Computed values

When NiZn3 (I4/mmm) is calculated with WC, the density of states within about 0.2 eV of the Fermi level is 0.283 states/eV per atom and the mean Fermi velocity is 8.015 10⁵ m/s.

When Hf2NbAl (P4/mmm) is calculated with HSE06, the density of states within about 0.2 eV of the Fermi level is 0.885 states/eV per atom and the mean Fermi velocity is 3.101 10⁵ m/s.